DFT results

LiNdO2 [R-3m] / r2SCAN meta-GGA (remark: 4f moments left out) / net spin moment 0.00 Bohr magnetons per atom
Gd2Ni2In [Cmmm] / r2SCAN meta-GGA / net spin moment 0.00 Bohr magnetons per atom
Pb2Mn3Ge2O12 [R-3] / r2SCAN+rVV10 (remark: the magnetic order is undecided) / net spin moment 0.00 Bohr magnetons per atom
La3Lu5O12 [Pm] / DFT (PBE) / net spin moment 0.00 Bohr magnetons per atom